First-principles data

trigonal TmTlGeCl6 (P312) | r²SCAN+rVV10 shifted to the HSE06 gap | n_⊥c (λ = 589 nm): 1.99 | real part of the refractive index for E ∥ c at 589 nm: 1.95
tetragonal NH4TcO4 (I41/a) | r²SCAN+rVV10 shifted to the HSE06 gap | n_⊥c (λ = 589 nm): 1.99 | real part of the refractive index for E ∥ c at 589 nm: 1.97
monoclinic Tb2LaRb3Se6 (C2/m) | r²SCAN+rVV10 shifted to the HSE06 gap | refractive index n for 589 nm light polarised normal to (001): 2.29 | RI at 589 nm (along b): 2.45 | refractive index along the a axis at 589 nm: 2.45
monoclinic C12H16O3S (P21) | r²SCAN+rVV10 shifted to the HSE06 gap | n(589 nm) at 9° from c: 1.68 | RI at 589 nm (along b): 1.73 | refractive index nearly perpendicular to (100) at a wavelength of 589 nm: 1.81
orthorhombic BiO4N (Aem2) | r²SCAN shifted to the HSE06 gap with spin–orbit coupling | refractive index along the a axis at 589 nm: 2.15 | RI at 589 nm (along b): 2.24 | real part of the refractive index for E ∥ c at 589 nm: 2.08
orthorhombic InSm3S6 (Pnnm) | r²SCAN shifted to the HSE06 gap | refractive index along the a axis at 589 nm: 2.85 | RI at 589 nm (along b): 2.98 | real part of the refractive index for E ∥ c at 589 nm: 2.89
triclinic C12H16O2 (P-1) | r²SCAN+rVV10 shifted to the HSE06 gap | refractive index at 589 nm in a direction 5° from the a axis: 1.60 | n(589 nm) at 22° from c: 1.65 | real part of the refractive index at 589 nm with the electric field 39° off the b axis: 1.71
orthorhombic MnCeKTe3 (Cmcm) | r²SCAN+rVV10 shifted to the HSE06 gap | refractive index along the a axis at 589 nm: 2.58 | RI at 589 nm (along b): 2.38 | real part of the refractive index for E ∥ c at 589 nm: 2.58
Hg2As3Br (C2/c) | r²SCAN+rVV10 shifted to the HSE06 gap | refractive index at 589 nm in a direction 48° from the a axis: 4.13 | RI at 589 nm (along b): 4.34 | n(589 nm) at 39° from c: 4.92
monoclinic Sn2Ni2TiHf (Pm) | r²SCAN shifted to the HSE06 gap | n(589 nm) at 46° from c: 4.45 | refractive index at 589 nm in a direction 27° from the a axis: 4.53 | RI at 589 nm (along b): 4.54
monoclinic V3O4F2 (C2/m) | r²SCAN+U shifted to the HSE06 gap | refractive index nearly perpendicular to (100) at a wavelength of 589 nm: 2.51 | n(589 nm) at 9° from c: 2.77 | RI at 589 nm (along b): 3.84
orthorhombic C5H7O2Tl (Iba2) | r²SCAN+rVV10 shifted to the HSE06 gap | refractive index along the a axis at 589 nm: 1.89 | RI at 589 nm (along b): 1.86 | real part of the refractive index for E ∥ c at 589 nm: 1.95
orthorhombic Ti2IBr2Cl (Pmn21) | r²SCAN+U+rVV10 shifted to the HSE06 gap | refractive index along the a axis at 589 nm: 2.14 | RI at 589 nm (along b): 2.07 | real part of the refractive index for E ∥ c at 589 nm: 1.98
orthorhombic Fe2FrS3 (Cmcm) | r²SCAN+rVV10 shifted to the HSE06 gap | refractive index along the a axis at 589 nm: 2.82 | RI at 589 nm (along b): 2.31 | real part of the refractive index for E ∥ c at 589 nm: 2.93
hexagonal CdO (P63/m) | r²SCAN shifted to the HSE06 gap | n_⊥c (λ = 589 nm): 2.23 | real part of the refractive index for E ∥ c at 589 nm: 2.08 [experiment: CdO (Fm-3m): refractive index 2.55 (at 589 nm)]
C12H12N2O3S (P-1) | r²SCAN+rVV10 shifted to the HSE06 gap | real part of the refractive index at 589 nm with the electric field 59° off the b axis: 1.68 | real part of the refractive index at 589 nm with the electric field 34° off the b axis: 1.94 | refractive index at 589 nm in a direction 42° from the a axis: 1.99
Rb2CuNiO4 (Fdd2) | r²SCAN+U shifted to the HSE06 gap | refractive index along the a axis at 589 nm: 2.15 | RI at 589 nm (along b): 1.89 | real part of the refractive index for E ∥ c at 589 nm: 1.54
orthorhombic LaK3O3 (Imma) | r²SCAN shifted to the HSE06 gap | refractive index along the a axis at 589 nm: 1.81 | RI at 589 nm (along b): 1.75 | real part of the refractive index for E ∥ c at 589 nm: 1.84
Ba6Ti5OS15 (C2221) | r²SCAN shifted to the HSE06 gap | refractive index along the a axis at 589 nm: 3.10 | RI at 589 nm (along b): 3.49 | real part of the refractive index for E ∥ c at 589 nm: 3.48
hexagonal RhAgS2 (P63/mmc) | r²SCAN shifted to the HSE06 gap | n_⊥c (λ = 589 nm): 3.88 | real part of the refractive index for E ∥ c at 589 nm: 4.67
hexagonal MnCa3N3 (P63/m) | r²SCAN shifted to the HSE06 gap | n_⊥c (λ = 589 nm): 2.71 | real part of the refractive index for E ∥ c at 589 nm: 2.90
FrPb2Cl5 (I4/mcm) | r²SCAN+rVV10 shifted to the HSE06 gap | n_⊥c (λ = 589 nm): 2.09 | real part of the refractive index for E ∥ c at 589 nm: 2.01
orthorhombic GaRbCl4 (Pnma) | r²SCAN+rVV10 shifted to the HSE06 gap | refractive index along the a axis at 589 nm: 1.67 | RI at 589 nm (along b): 1.66 | real part of the refractive index for E ∥ c at 589 nm: 1.66
struvite-type TlMgPO4·6H2O | r²SCAN shifted to the HSE06 gap with spin–orbit coupling | refractive index along the a axis at 589 nm: 1.62 | RI at 589 nm (along b): 1.62 | real part of the refractive index for E ∥ c at 589 nm: 1.63
tetragonal EuRb2Cl4 (I4/mmm) | r²SCAN+rVV10 shifted to the HSE06 gap | n_⊥c (λ = 589 nm): 1.62 | real part of the refractive index for E ∥ c at 589 nm: 1.59
tetragonal NiPr2O4 (I4/mmm) | r²SCAN+U shifted to the HSE06 gap | n_⊥c (λ = 589 nm): 2.17 | real part of the refractive index for E ∥ c at 589 nm: 2.27
Rb3Np(PO4)2 (C2/m) | r²SCAN shifted to the HSE06 gap | n(589 nm) at 7° from c: 1.64 | refractive index nearly perpendicular to (100) at a wavelength of 589 nm: 1.66 | RI at 589 nm (along b): 1.67
Rb2LiCrBr6 (P-3m1) | r²SCAN+U+rVV10 shifted to the HSE06 gap | n_⊥c (λ = 589 nm): 1.95 | real part of the refractive index for E ∥ c at 589 nm: 1.93
CrTi3Sn2(PO4)6 (R3) | r²SCAN+U shifted to the HSE06 gap | n_⊥c (λ = 589 nm): 1.90 | real part of the refractive index for E ∥ c at 589 nm: 1.78
monoclinic Y2SrF8 (C2/m) | r²SCAN shifted to the HSE06 gap | n(589 nm) at 30° from c: 1.52 | refractive index at 589 nm in a direction 18° from the a axis: 1.54 | RI at 589 nm (along b): 1.55
Sr4CrRuO8 (Cmmm) | r²SCAN+U shifted to the HSE06 gap | refractive index along the a axis at 589 nm: 3.45 | RI at 589 nm (along b): 2.31 | real part of the refractive index for E ∥ c at 589 nm: 3.50
Cs4Cd2PbSn (Amm2) | r²SCAN shifted to the HSE06 gap with spin–orbit coupling | refractive index along the a axis at 589 nm: 3.78 | RI at 589 nm (along b): 2.61 | real part of the refractive index for E ∥ c at 589 nm: 3.94